DFT results

- BaPbSn2O6 [Amm2]: HSE06@PBE calculated smallest direct gap 3.414 eV